Relaxed structures from a DFT study of the etch step (*N)2Si(OH)2 + H2O(g) → (*N)Si(OH)3 + *NH (H2O breaking the Si-N back bond, with a neighbouring group of the surface as the proton's relay; once the site has reacted with 1 H2O; the site also has a dative bond to *NH2) on β-Si3N4(0001) with 6.0 OH and 6.0 NH per nm²

They can include metastable forms, forms that only their symmetry keeps from distorting, and reference structures, such as a clean host or a free molecule. Many lattices were held, and may come from another functional. Learned potentials proposed many of the starting structures, and made any amorphous part.

A slab (40 H, 60 N, 11 O and 45 Si atoms), relaxed in r2SCAN+rVV10 with the first 60 atoms held:
156
Lattice="13.1581 0 0 -6.5791 11.3953 0 0 0 25" pbc="T T F"
H 10.907 0.976 6
H 6.859 1.361 6
H 1.971 1.461 6
H 4.328 4.775 6
H 0.28 5.159 6
H 8.55 5.26 6
H -2.251 8.573 6
H 6.859 8.958 6
H 1.971 9.058 6
H 4.546 1.866 6.36
H -0.657 2.727 6.36
H 9.269 3.005 6.359
H -2.033 5.664 6.36
H 5.922 6.525 6.36
H 2.689 6.803 6.359
H 4.546 9.463 6.36
H -0.657 10.323 6.36
H -3.89 10.602 6.359
N 8.772 0 7.197
Si 10.487 0.212 7.197
Si 7.731 1.379 7.197
Si 1.52 2.207 7.197
N -0.203 2.392 7.197
N 4.609 2.426 7.197
N 8.752 2.779 7.197
N 2.193 3.798 7.197
Si 3.908 4.011 7.197
Si 1.152 5.177 7.197
Si 8.099 6.006 7.197
N -1.97 6.225 7.197
N 6.376 6.191 7.197
N 2.173 6.577 7.197
N -4.386 7.597 7.197
Si -2.672 7.809 7.197
Si 7.731 8.975 7.197
Si 1.52 9.804 7.197
N -0.203 9.989 7.197
N 4.609 10.023 7.197
N -4.406 10.375 7.197
N 4.386 0 8.649
N 10.985 1.02 8.649
N 1.97 1.372 8.649
N 6.783 1.406 8.649
Si 5.059 1.591 8.649
Si -1.152 2.42 8.649
Si 9.251 3.586 8.649
N -2.193 3.799 8.649
N 4.406 4.818 8.649
N 0.203 5.205 8.649
N 8.549 5.171 8.649
Si -1.52 5.389 8.649
Si 5.427 6.218 8.649
Si 2.672 7.384 8.649
N 4.386 7.597 8.649
N -2.173 8.617 8.649
N 1.97 8.969 8.649
N 6.782 9.003 8.649
Si 5.059 9.188 8.649
Si -1.152 10.017 8.649
Si -3.908 11.183 8.649
N 8.769 0.016 10.128
Si 10.494 0.212 10.112
Si 7.729 1.404 10.105
Si 1.505 2.206 10.092
N -0.222 2.412 10.117
N 4.6 2.413 10.096
N 8.764 2.797 10.103
N 2.179 3.802 10.142
Si 3.897 4 10.105
Si 1.155 5.196 10.106
Si 8.084 5.993 10.101
N -1.965 6.207 10.097
N 6.352 6.159 10.106
N 2.18 6.596 10.093
N 8.768 7.577 10.115
Si -2.673 7.794 10.093
Si 7.747 8.968 10.09
Si 1.507 9.821 10.091
N -0.216 9.993 10.094
N 4.616 10.017 10.095
N -4.338 10.316 10.068
N 1.955 1.272 11.434
N 8.565 5.189 11.549
Si 2.691 7.441 11.524
N -2.161 8.584 11.548
N 1.945 8.993 11.54
N 6.811 9.036 11.543
Si 5.093 9.181 11.548
Si -3.884 11.145 11.525
N 10.985 1.003 11.584
N 6.775 1.461 11.555
Si 5.044 1.592 11.566
Si -1.135 2.403 11.603
Si 9.258 3.609 11.562
N 4.343 4.796 11.583
N 0.215 5.267 11.572
Si -1.516 5.384 11.56
Si 5.402 6.182 11.568
N 4.403 7.598 11.613
Si -1.155 9.991 11.556
N -2.177 11.38 11.647
N -2.177 3.793 11.658
H 1.2 1.333 12.122
N 6.422 6.179 12.921
N 2.242 6.598 12.938
N 4.543 10.018 12.939
Si 10.444 0.184 13.025
Si 7.711 1.384 13.017
N -0.171 2.242 13.029
N 4.441 2.419 12.965
N 8.753 2.745 12.965
Si 3.792 4.005 13.032
Si 1.132 5.319 13.037
Si 8.103 6.029 13.006
N -2.039 6.231 12.975
Si -2.7 7.823 13.015
Si 7.717 8.968 13.028
Si 1.53 9.817 13.015
N -0.173 10.003 12.969
N -4.413 10.358 12.969
N 8.74 0.014 13.146
N -4.392 7.61 13.138
N 2.079 3.917 13.362
H 3.853 1.785 13.513
H -2.534 5.594 13.605
H 3.031 6.488 13.571
H 4.158 9.386 13.64
H -3.653 10.271 13.647
H -0.48 10.725 13.624
H -0.785 1.688 13.652
H 9.468 2.808 13.69
H 5.948 6.35 13.801
H 1.858 0.53 14.059
Si 1.128 2.673 14.075
H -0.692 5.985 14.056
H 5.923 1.937 14.163
H 1.875 8.042 14.234
H -1.305 8.994 14.229
O 6.706 1.367 14.303
H 8.337 4.281 14.279
O 4.398 4.895 14.295
O 8.598 5.213 14.339
O 0.155 5.55 14.332
O -2.219 8.674 14.32
O 2.047 8.995 14.327
O 6.768 8.965 14.348
H 6.085 9.65 14.33
O 11.055 0.827 14.398
O 2.038 1.389 14.49
H 10.659 1.575 14.882
H 3.971 4.704 15.136
O 10.781 3.306 15.3
H 0.35 4.168 15.438
O 0.471 3.201 15.497
H -1.416 3.259 15.487
H 10.395 3.915 15.938

A slab (40 H, 60 N, 11 O and 45 Si atoms), relaxed in r2SCAN+rVV10 with the first 60 atoms held:
156
Lattice="13.1581 0 0 -6.5791 11.3953 0 0 0 25" pbc="T T F"
H 10.907 0.976 6
H 6.859 1.361 6
H 1.971 1.461 6
H 4.328 4.775 6
H 0.28 5.159 6
H 8.55 5.26 6
H -2.251 8.573 6
H 6.859 8.958 6
H 1.971 9.058 6
H 4.546 1.866 6.36
H -0.657 2.727 6.36
H 9.269 3.005 6.359
H -2.033 5.664 6.36
H 5.922 6.525 6.36
H 2.689 6.803 6.359
H 4.546 9.463 6.36
H -0.657 10.323 6.36
H -3.89 10.602 6.359
N 8.772 0 7.197
Si 10.487 0.212 7.197
Si 7.731 1.379 7.197
Si 1.52 2.207 7.197
N -0.203 2.392 7.197
N 4.609 2.426 7.197
N 8.752 2.779 7.197
N 2.193 3.798 7.197
Si 3.908 4.011 7.197
Si 1.152 5.177 7.197
Si 8.099 6.006 7.197
N -1.97 6.225 7.197
N 6.376 6.191 7.197
N 2.173 6.577 7.197
N -4.386 7.597 7.197
Si -2.672 7.809 7.197
Si 7.731 8.975 7.197
Si 1.52 9.804 7.197
N -0.203 9.989 7.197
N 4.609 10.023 7.197
N -4.406 10.375 7.197
N 4.386 0 8.649
N 10.985 1.02 8.649
N 1.97 1.372 8.649
N 6.783 1.406 8.649
Si 5.059 1.591 8.649
Si -1.152 2.42 8.649
Si 9.251 3.586 8.649
N -2.193 3.799 8.649
N 4.406 4.818 8.649
N 0.203 5.205 8.649
N 8.549 5.171 8.649
Si -1.52 5.389 8.649
Si 5.427 6.218 8.649
Si 2.672 7.384 8.649
N 4.386 7.597 8.649
N -2.173 8.617 8.649
N 1.97 8.969 8.649
N 6.782 9.003 8.649
Si 5.059 9.188 8.649
Si -1.152 10.017 8.649
Si -3.908 11.183 8.649
N 8.779 0.016 10.143
Si 10.506 0.216 10.115
Si 7.731 1.402 10.103
Si 1.51 2.21 10.086
N -0.219 2.415 10.115
N 4.61 2.417 10.093
N 8.772 2.791 10.103
N 2.18 3.806 10.115
Si 3.895 3.999 10.102
Si 1.155 5.193 10.095
Si 8.079 5.99 10.103
N -1.983 6.204 10.09
N 6.346 6.163 10.116
N 2.179 6.596 10.096
N 8.761 7.577 10.119
Si -2.681 7.794 10.09
Si 7.74 8.968 10.092
Si 1.513 9.818 10.094
N -0.211 9.989 10.095
N 4.615 10.014 10.105
N -4.347 10.317 10.067
N 2.006 1.285 11.407
N 6.77 1.448 11.548
N 8.568 5.178 11.545
N 0.193 5.265 11.535
Si -1.526 5.388 11.55
Si 2.672 7.418 11.546
N -2.164 8.581 11.544
N 1.95 8.987 11.546
N 6.797 9.02 11.546
Si -3.888 11.145 11.521
N 11.018 1.013 11.594
Si 5.033 1.583 11.561
Si -1.082 2.416 11.636
Si 9.268 3.6 11.562
N 4.335 4.792 11.582
Si 5.396 6.17 11.584
Si 5.083 9.176 11.561
Si -1.156 9.984 11.555
N -2.176 11.367 11.649
N -2.165 3.787 11.691
N 4.387 7.592 11.654
H 1.405 1.554 12.192
N 6.416 6.127 12.944
N -4.426 10.34 12.949
Si 10.431 0.21 12.998
Si 7.696 1.373 13.007
N -0.062 2.227 13.032
N 4.458 2.409 12.971
N 8.752 2.726 12.958
Si 3.766 3.987 13.021
Si 1.111 5.237 12.994
Si 8.103 6.006 13.01
N -2.036 6.24 12.969
N 2.17 6.579 12.959
Si -2.708 7.826 13.011
Si 7.714 8.949 13.023
Si 1.524 9.806 13.014
N -0.175 9.993 12.973
N 4.552 10.042 12.97
N 8.759 7.592 13.137
N 8.738 0.004 13.157
N 2.051 3.839 13.183
H -0.399 1.354 13.435
H 3.896 1.766 13.533
H 9.509 2.665 13.635
H -2.565 5.617 13.584
H 2.959 6.433 13.592
H 4.097 9.403 13.624
H -0.487 10.715 13.624
H -3.695 10.307 13.66
H 5.932 6.244 13.829
H 1.644 0.463 13.989
H -0.703 5.856 14.03
H 5.926 1.933 14.17
H 1.903 8.038 14.234
H -1.32 8.993 14.232
H 6.027 9.589 14.248
O 6.705 1.355 14.304
Si 1.244 2.722 14.275
H 8.387 4.252 14.269
O 4.271 4.854 14.336
O 8.649 5.185 14.321
O 0.087 5.313 14.287
O -2.237 8.679 14.319
O 2.065 8.995 14.326
O 6.761 8.962 14.342
O 10.9 1.063 14.367
O 1.861 1.228 14.555
H -1.109 2.518 15.002
H 10.431 0.733 15.144
H 3.7 4.601 15.086
H -0.432 3.898 15.373
O -0.347 2.921 15.467
O 2.027 3.463 15.607
H 1.906 2.985 16.434

A slab (40 H, 60 N, 11 O and 45 Si atoms), relaxed in r2SCAN+rVV10 with the first 60 atoms held:
156
Lattice="13.1581 0 0 -6.5791 11.3953 0 0 0 25" pbc="T T F"
H 10.907 0.976 6
H 6.859 1.361 6
H 1.971 1.461 6
H 4.328 4.775 6
H 0.28 5.159 6
H 8.55 5.26 6
H -2.251 8.573 6
H 6.859 8.958 6
H 1.971 9.058 6
H 4.546 1.866 6.36
H -0.657 2.727 6.36
H 9.269 3.005 6.359
H -2.033 5.664 6.36
H 5.922 6.525 6.36
H 2.689 6.803 6.359
H 4.546 9.463 6.36
H -0.657 10.323 6.36
H -3.89 10.602 6.359
N 8.772 0 7.197
Si 10.487 0.212 7.197
Si 7.731 1.379 7.197
Si 1.52 2.207 7.197
N -0.203 2.392 7.197
N 4.609 2.426 7.197
N 8.752 2.779 7.197
N 2.193 3.798 7.197
Si 3.908 4.011 7.197
Si 1.152 5.177 7.197
Si 8.099 6.006 7.197
N -1.97 6.225 7.197
N 6.376 6.191 7.197
N 2.173 6.577 7.197
N -4.386 7.597 7.197
Si -2.672 7.809 7.197
Si 7.731 8.975 7.197
Si 1.52 9.804 7.197
N -0.203 9.989 7.197
N 4.609 10.023 7.197
N -4.406 10.375 7.197
N 4.386 0 8.649
N 10.985 1.02 8.649
N 1.97 1.372 8.649
N 6.783 1.406 8.649
Si 5.059 1.591 8.649
Si -1.152 2.42 8.649
Si 9.251 3.586 8.649
N -2.193 3.799 8.649
N 4.406 4.818 8.649
N 0.203 5.205 8.649
N 8.549 5.171 8.649
Si -1.52 5.389 8.649
Si 5.427 6.218 8.649
Si 2.672 7.384 8.649
N 4.386 7.597 8.649
N -2.173 8.617 8.649
N 1.97 8.969 8.649
N 6.782 9.003 8.649
Si 5.059 9.188 8.649
Si -1.152 10.017 8.649
Si -3.908 11.183 8.649
N 8.783 0.013 10.141
Si 10.511 0.215 10.116
Si 7.737 1.399 10.1
Si 1.499 2.208 10.083
N -0.224 2.406 10.109
N 4.63 2.42 10.097
N 8.775 2.79 10.102
N 2.184 3.798 10.122
Si 3.901 3.995 10.104
Si 1.158 5.188 10.091
Si 8.082 5.994 10.102
N -1.98 6.205 10.091
N 6.348 6.167 10.116
N 2.182 6.592 10.095
N 8.764 7.583 10.118
Si -2.677 7.793 10.091
Si 7.738 8.972 10.095
Si 1.516 9.816 10.094
N -0.209 9.988 10.096
N 4.618 10.011 10.106
N -4.369 10.342 10.078
N 2.054 1.302 11.396
N 8.569 5.177 11.543
N 0.198 5.252 11.526
Si -1.519 5.387 11.549
Si 2.67 7.41 11.549
N -2.161 8.581 11.545
N 1.956 8.982 11.544
N 6.799 9.017 11.549
Si -3.873 11.146 11.528
N 11.025 1.009 11.593
N 6.786 1.442 11.55
Si 5.053 1.579 11.56
Si -1.081 2.42 11.642
Si 9.274 3.601 11.56
N 4.342 4.791 11.585
Si 5.399 6.171 11.584
Si 5.083 9.172 11.564
Si -1.145 9.978 11.561
N -2.162 3.79 11.687
N 4.386 7.588 11.66
N -2.161 11.363 11.666
H 2.146 1.912 12.198
N 6.42 6.127 12.944
Si 10.452 0.211 13.005
Si 7.714 1.369 13.006
N -0.097 2.236 13.038
N 4.479 2.412 12.966
N 8.764 2.726 12.959
Si 3.784 3.989 13.028
Si 1.117 5.204 12.982
Si 8.107 6.003 13.01
N -2.028 6.236 12.969
N 2.158 6.565 12.959
Si -2.7 7.82 13.013
Si 7.72 8.944 13.024
Si 1.539 9.803 13.014
N -0.16 9.984 12.977
N 4.566 10.041 12.973
N -4.413 10.331 12.95
H -0.074 1.219 13.133
N 8.765 7.588 13.137
N 8.753 0 13.154
N 2.073 3.811 13.174
H 3.968 1.772 13.579
H 9.531 2.662 13.625
H -2.557 5.612 13.583
H 2.943 6.433 13.599
H 4.119 9.406 13.636
H -0.476 10.703 13.629
H -3.684 10.289 13.663
H 5.941 6.268 13.828
H 1.697 0.469 13.94
H -0.7 5.757 14.046
H 5.967 1.949 14.195
H 1.902 8.037 14.241
H -1.313 8.981 14.24
O 6.73 1.35 14.31
Si 1.203 2.711 14.269
H 8.403 4.243 14.255
O 4.278 4.85 14.35
O 0.087 5.202 14.267
O 8.649 5.181 14.32
O -2.233 8.676 14.32
O 2.082 8.99 14.325
O 6.771 8.956 14.346
H 6.045 9.593 14.262
O 10.881 1.035 14.402
O 1.918 1.248 14.486
H -1.091 2.195 15.033
H 10.316 0.738 15.128
H 3.693 4.612 15.092
O -0.366 2.649 15.528
O 1.933 3.477 15.609
H -0.584 3.596 15.566
H 1.791 3.007 16.437

A slab (40 H, 60 N, 11 O and 45 Si atoms), relaxed in r2SCAN+rVV10 with the first 60 atoms held:
156
Lattice="13.1581 0 0 -6.5791 11.3953 0 0 0 25" pbc="T T F"
H 10.907 0.976 6
H 6.859 1.361 6
H 1.971 1.461 6
H 4.328 4.775 6
H 0.28 5.159 6
H 8.55 5.26 6
H -2.251 8.573 6
H 6.859 8.958 6
H 1.971 9.058 6
H 4.546 1.866 6.36
H -0.657 2.727 6.36
H 9.269 3.005 6.359
H -2.033 5.664 6.36
H 5.922 6.525 6.36
H 2.689 6.803 6.359
H 4.546 9.463 6.36
H -0.657 10.323 6.36
H -3.89 10.602 6.359
N 8.772 0 7.197
Si 10.487 0.212 7.197
Si 7.731 1.379 7.197
Si 1.52 2.207 7.197
N -0.203 2.392 7.197
N 4.609 2.426 7.197
N 8.752 2.779 7.197
N 2.193 3.798 7.197
Si 3.908 4.011 7.197
Si 1.152 5.177 7.197
Si 8.099 6.006 7.197
N -1.97 6.225 7.197
N 6.376 6.191 7.197
N 2.173 6.577 7.197
N -4.386 7.597 7.197
Si -2.672 7.809 7.197
Si 7.731 8.975 7.197
Si 1.52 9.804 7.197
N -0.203 9.989 7.197
N 4.609 10.023 7.197
N -4.406 10.375 7.197
N 4.386 0 8.649
N 10.985 1.02 8.649
N 1.97 1.372 8.649
N 6.783 1.406 8.649
Si 5.059 1.591 8.649
Si -1.152 2.42 8.649
Si 9.251 3.586 8.649
N -2.193 3.799 8.649
N 4.406 4.818 8.649
N 0.203 5.205 8.649
N 8.549 5.171 8.649
Si -1.52 5.389 8.649
Si 5.427 6.218 8.649
Si 2.672 7.384 8.649
N 4.386 7.597 8.649
N -2.173 8.617 8.649
N 1.97 8.969 8.649
N 6.782 9.003 8.649
Si 5.059 9.188 8.649
Si -1.152 10.017 8.649
Si -3.908 11.183 8.649
N 8.766 0.001 10.118
Si 10.485 0.196 10.093
Si 7.738 1.395 10.096
Si 1.501 2.21 10.093
N -0.224 2.396 10.095
N 4.629 2.422 10.096
N 8.764 2.794 10.099
Si 3.912 4 10.111
Si 1.158 5.188 10.112
Si 8.09 6.008 10.094
N -1.94 6.209 10.107
N 6.361 6.186 10.097
N 2.177 6.591 10.094
N -4.381 7.595 10.115
Si -2.659 7.793 10.1
Si 7.743 8.984 10.098
Si 1.503 9.807 10.094
N -0.219 9.992 10.098
N 4.616 10.009 10.099
N -4.379 10.371 10.094
N 2.192 3.799 10.164
N 10.966 1 11.546
N 2.013 1.334 11.454
N 6.795 1.433 11.547
N 8.571 5.196 11.534
Si 2.671 7.408 11.546
N 1.943 8.975 11.544
Si 5.072 1.588 11.556
Si -1.168 2.402 11.555
Si 9.25 3.614 11.555
N 4.382 4.813 11.574
N 0.241 5.203 11.586
Si -1.488 5.376 11.572
Si 5.423 6.213 11.562
N 4.386 7.604 11.64
N -2.153 8.591 11.55
N 6.807 9.031 11.551
Si 5.089 9.184 11.561
Si -1.153 9.996 11.564
Si -3.89 11.172 11.557
N -2.187 3.796 11.666
N -2.172 11.386 11.672
H 2.154 1.961 12.243
N -0.175 2.37 12.935
N 6.458 6.224 12.898
N 2.2 6.529 12.945
Si 10.455 0.218 12.996
Si 7.722 1.367 13.008
H 0.34 1.499 12.996
N 4.535 2.443 12.956
N 8.749 2.741 12.958
Si 8.13 6.036 12.996
N -2.008 6.241 12.978
Si -2.677 7.831 13.022
Si 7.728 8.962 13.032
Si 1.536 9.806 13.011
N -0.163 10.003 12.975
N 4.565 10.046 12.964
N -4.425 10.364 12.979
Si 3.951 4.057 13.068
Si 1.161 5.161 13.071
N -4.367 7.615 13.141
N 2.177 11.393 13.15
N 2.259 3.898 13.529
H 4.023 1.803 13.568
H 9.519 2.677 13.623
H -2.519 5.622 13.612
H 2.984 6.46 13.593
H 4.118 9.411 13.627
H -0.469 10.727 13.628
H -3.695 10.326 13.691
H -0.695 2.473 13.8
H 5.977 6.337 13.783
H -0.65 5.872 14.08
H 5.987 1.951 14.204
H 8.392 4.264 14.238
H 1.883 8.027 14.235
H -1.286 9 14.235
H 1.804 0.678 14.292
O 10.936 1.101 14.307
O 6.74 1.34 14.314
O 4.612 4.939 14.289
O 8.636 5.201 14.309
O 0.133 5.329 14.339
O -2.2 8.681 14.329
O 2.069 8.979 14.318
H 6.054 9.608 14.267
O 6.774 8.964 14.351
O 2.369 1.346 14.707
Si 1.989 2.92 14.938
H 10.506 0.844 15.13
H 4.266 4.621 15.144
H 0.134 3.922 15.454
O 0.547 3.059 15.652
O 3.201 3.405 15.961
H 3.311 2.893 16.767

A slab (40 H, 60 N, 11 O and 45 Si atoms), relaxed in r2SCAN+rVV10 with the first 60 atoms held:
156
Lattice="13.1581 0 0 -6.5791 11.3953 0 0 0 25" pbc="T T F"
H 10.907 0.976 6
H 6.859 1.361 6
H 1.971 1.461 6
H 4.328 4.775 6
H 0.28 5.159 6
H 8.55 5.26 6
H -2.251 8.573 6
H 6.859 8.958 6
H 1.971 9.058 6
H 4.546 1.866 6.36
H -0.657 2.727 6.36
H 9.269 3.005 6.359
H -2.033 5.664 6.36
H 5.922 6.525 6.36
H 2.689 6.803 6.359
H 4.546 9.463 6.36
H -0.657 10.323 6.36
H -3.89 10.602 6.359
N 8.772 0 7.197
Si 10.487 0.212 7.197
Si 7.731 1.379 7.197
Si 1.52 2.207 7.197
N -0.203 2.392 7.197
N 4.609 2.426 7.197
N 8.752 2.779 7.197
N 2.193 3.798 7.197
Si 3.908 4.011 7.197
Si 1.152 5.177 7.197
Si 8.099 6.006 7.197
N -1.97 6.225 7.197
N 6.376 6.191 7.197
N 2.173 6.577 7.197
N -4.386 7.597 7.197
Si -2.672 7.809 7.197
Si 7.731 8.975 7.197
Si 1.52 9.804 7.197
N -0.203 9.989 7.197
N 4.609 10.023 7.197
N -4.406 10.375 7.197
N 4.386 0 8.649
N 10.985 1.02 8.649
N 1.97 1.372 8.649
N 6.783 1.406 8.649
Si 5.059 1.591 8.649
Si -1.152 2.42 8.649
Si 9.251 3.586 8.649
N -2.193 3.799 8.649
N 4.406 4.818 8.649
N 0.203 5.205 8.649
N 8.549 5.171 8.649
Si -1.52 5.389 8.649
Si 5.427 6.218 8.649
Si 2.672 7.384 8.649
N 4.386 7.597 8.649
N -2.173 8.617 8.649
N 1.97 8.969 8.649
N 6.782 9.003 8.649
Si 5.059 9.188 8.649
Si -1.152 10.017 8.649
Si -3.908 11.183 8.649
Si 10.502 0.195 10.104
Si 7.744 1.383 10.093
Si 1.519 2.189 10.145
N -0.216 2.404 10.104
N 4.619 2.408 10.097
N 8.762 2.786 10.094
N 2.194 3.782 10.108
Si 3.91 3.992 10.092
Si 1.162 5.17 10.094
Si 8.075 6.008 10.1
N -1.967 6.224 10.088
N 6.351 6.186 10.102
N 2.179 6.58 10.092
N 8.766 7.594 10.115
Si -2.674 7.807 10.094
Si 7.743 8.988 10.093
Si 1.506 9.802 10.098
N -0.218 9.993 10.098
N 4.622 10.005 10.103
N -4.39 10.386 10.095
N 2.205 11.391 10.126
N 6.814 1.412 11.544
Si -1.222 2.452 11.498
N 4.386 4.789 11.546
N 0.211 5.192 11.541
Si -1.506 5.415 11.546
N -2.189 8.609 11.54
N 1.945 8.962 11.545
N 6.804 9.016 11.544
N 11.019 0.996 11.572
N 1.904 1.343 11.62
Si 5.094 1.589 11.557
Si 9.22 3.615 11.552
N 10.931 3.831 11.592
N 8.495 5.17 11.552
Si 5.406 6.18 11.568
Si 2.667 7.391 11.551
Si 5.085 9.163 11.555
Si -1.17 10 11.559
Si -3.908 11.191 11.566
N 4.391 0.006 11.653
N 4.387 7.583 11.651
N 8.776 2.714 12.949
N -1.972 6.277 12.928
N -4.342 10.258 12.948
Si 10.486 0.186 13.025
Si 7.745 1.346 13.01
N 4.624 2.458 12.956
N -0.309 2.666 13.026
Si 3.817 3.968 12.98
Si 1.174 5.128 12.985
Si 8.11 5.986 13.038
N 6.398 6.193 12.977
N 2.192 6.505 12.95
Si -2.685 7.807 13.011
Si 7.747 8.912 13
Si 1.534 9.801 13.011
N -0.165 10.013 12.961
N 4.558 9.998 12.965
N 2.124 3.708 13.068
N 8.775 7.561 13.144
N 2.207 11.381 13.147
Si 1.438 2.005 13.225
H -0.434 3.623 13.368
H 4.139 1.849 13.621
H 2.974 6.408 13.6
H 6.088 6.898 13.647
H 4.048 9.374 13.593
H -3.582 10.183 13.625
H -0.479 10.711 13.637
H -0.892 2.131 13.685
H 9.497 2.731 13.667
H -1.817 5.798 13.809
H -5.543 11.247 13.801
O 0.493 0.659 13.858
H 5.99 9.522 14.147
H 6.023 1.956 14.19
H 1.85 8.005 14.213
O 6.763 1.331 14.312
H 8.318 4.23 14.336
O 4.244 4.852 14.312
O 0.175 5.132 14.295
H 5.17 5.146 14.257
O -2.239 8.668 14.327
H -1.307 8.934 14.284
O 6.753 8.93 14.296
O 2.055 8.953 14.306
O 11.04 0.975 14.355
O 8.579 5.161 14.359
H 11.961 0.676 14.54
O 2.525 1.768 14.544
H 2.276 0.99 15.056
H 0.678 4.798 15.087
H 2.149 3.306 15.711
H 2.705 4.672 16.018
O 1.905 4.144 16.147

A slab (40 H, 60 N, 11 O and 45 Si atoms), relaxed in r2SCAN+rVV10 with the first 60 atoms held:
156
Lattice="13.1581 0 0 -6.5791 11.3953 0 0 0 25" pbc="T T F"
H 10.907 0.976 6
H 6.859 1.361 6
H 1.971 1.461 6
H 4.328 4.775 6
H 0.28 5.159 6
H 8.55 5.26 6
H -2.251 8.573 6
H 6.859 8.958 6
H 1.971 9.058 6
H 4.546 1.866 6.36
H -0.657 2.727 6.36
H 9.269 3.005 6.359
H -2.033 5.664 6.36
H 5.922 6.525 6.36
H 2.689 6.803 6.359
H 4.546 9.463 6.36
H -0.657 10.323 6.36
H -3.89 10.602 6.359
N 8.772 0 7.197
Si 10.487 0.212 7.197
Si 7.731 1.379 7.197
Si 1.52 2.207 7.197
N -0.203 2.392 7.197
N 4.609 2.426 7.197
N 8.752 2.779 7.197
N 2.193 3.798 7.197
Si 3.908 4.011 7.197
Si 1.152 5.177 7.197
Si 8.099 6.006 7.197
N -1.97 6.225 7.197
N 6.376 6.191 7.197
N 2.173 6.577 7.197
N -4.386 7.597 7.197
Si -2.672 7.809 7.197
Si 7.731 8.975 7.197
Si 1.52 9.804 7.197
N -0.203 9.989 7.197
N 4.609 10.023 7.197
N -4.406 10.375 7.197
N 4.386 0 8.649
N 10.985 1.02 8.649
N 1.97 1.372 8.649
N 6.783 1.406 8.649
Si 5.059 1.591 8.649
Si -1.152 2.42 8.649
Si 9.251 3.586 8.649
N -2.193 3.799 8.649
N 4.406 4.818 8.649
N 0.203 5.205 8.649
N 8.549 5.171 8.649
Si -1.52 5.389 8.649
Si 5.427 6.218 8.649
Si 2.672 7.384 8.649
N 4.386 7.597 8.649
N -2.173 8.617 8.649
N 1.97 8.969 8.649
N 6.782 9.003 8.649
Si 5.059 9.188 8.649
Si -1.152 10.017 8.649
Si -3.908 11.183 8.649
Si 10.504 0.193 10.103
Si 7.747 1.376 10.089
N -0.222 2.409 10.099
N 4.621 2.416 10.091
N 8.762 2.785 10.093
N 2.189 3.782 10.121
Si 3.905 3.996 10.096
Si 1.161 5.172 10.095
Si 8.074 6.009 10.098
N -1.963 6.219 10.09
N 6.35 6.187 10.104
N 2.177 6.582 10.092
N -4.386 7.595 10.126
Si -2.667 7.803 10.097
Si 7.744 8.99 10.095
Si 1.506 9.798 10.1
N -0.218 9.995 10.099
N 4.624 10.004 10.103
N -4.384 10.383 10.092
N 2.208 11.386 10.123
Si 1.512 2.186 10.151
N 6.82 1.401 11.536
Si -1.213 2.446 11.5
N 4.361 4.806 11.545
N 0.214 5.201 11.545
Si -1.503 5.403 11.544
N 6.804 9.01 11.545
N 4.392 0.02 11.645
N 11.018 0.994 11.571
N 1.881 1.337 11.621
Si 5.101 1.607 11.553
Si 9.216 3.61 11.551
N 10.929 3.827 11.611
N 8.495 5.172 11.552
Si 5.394 6.182 11.566
Si 2.663 7.381 11.558
N -2.151 8.589 11.551
N 1.934 8.954 11.551
Si 5.086 9.164 11.556
Si -1.17 10.017 11.559
Si -3.912 11.202 11.561
N 4.381 7.588 11.654
N 4.686 2.502 12.94
N -4.337 10.25 12.91
Si 10.48 0.186 13.025
Si 7.738 1.343 13.007
N -0.277 2.627 12.998
N 8.771 2.714 12.955
Si 3.834 3.979 13.007
Si 1.184 5.1 13.003
Si 8.093 5.999 13.026
N -2.017 6.24 12.959
N 6.394 6.202 12.974
N 2.191 6.489 12.957
Si -2.699 7.816 13.008
Si 7.745 8.94 13.006
Si 1.53 9.797 13.015
N -0.178 10.016 12.979
N 4.56 10.003 12.966
N 2.201 11.377 13.141
N 2.131 3.685 13.158
N 8.769 7.569 13.169
Si 1.504 1.956 13.275
H -0.394 3.577 13.364
H 4.156 1.89 13.595
H 9.516 2.687 13.648
H -2.489 5.614 13.613
H 2.97 6.391 13.613
H 6.075 6.899 13.647
H 4.057 9.377 13.598
H -0.458 10.767 13.616
H -0.854 2.102 13.663
H -3.661 10.327 13.66
O 0.502 0.746 14.08
H -1.278 9.016 14.146
H 5.99 9.542 14.148
H 6.011 1.94 14.179
H -0.55 5.793 14.162
H 1.876 7.998 14.217
O 6.752 1.313 14.306
O 2.774 1.538 14.321
H 8.384 4.223 14.283
O 4.263 4.887 14.307
O 0.152 5.127 14.282
H 5.195 5.151 14.265
O 8.622 5.162 14.327
O -2.173 8.653 14.326
O 2.051 8.951 14.31
O 6.754 8.954 14.304
O 11.006 0.989 14.354
H -5.578 11.378 14.391
H 11.935 0.735 14.573
H 2.726 0.748 14.884
H -3.058 9.792 15.537
O -3.571 10.57 15.827
H -3.391 10.679 16.765
